According to r2SCAN+rVV10, one Ne atom in InGaZnO4 (amorphous) (at one cell's bottleneck, in a ring of 2 Ga, 1 In, 2 Zn and 5 O atoms, centred 0.91 Å from the nearest atom of the undisturbed glass, closest contact Ne to Zn 2.15 Å) (remark: a learned potential made the glass; bonds of the glass change; the top is approximate, as no saddle converged) has a length of the diffusive jump over the energy barrier of 2.7 Å, a greatest start-to-end displacement of an atom of the glass matrix in the activated hop of 1.6 Å, an activation energy for that single hop out of the shallower well (coarser computational settings) of 0.04 eV and an energy barrier for that single jump from its lower-energy side at coarser settings of 1.66 eV. At the r2SCAN+rVV10 level, one CO molecule in TiSi2O6 (amorphous) (at one cell's bottleneck, in a ring of 2 Ti, 4 Si and 6 O atoms, centred 1.91 Å from the nearest atom of the undisturbed glass, closest contact O to O 2.55 Å) (remark: a learned potential made the glass) shows a length of the diffusive jump over the energy barrier of 6.0 Å, a greatest start-to-end displacement of an atom of the glass matrix in the activated hop of 0.5 Å, an activation energy for that single hop out of the shallower well (coarser computational settings) of 0.36 eV and an energy barrier for that single jump from its lower-energy side at coarser settings of 1.21 eV.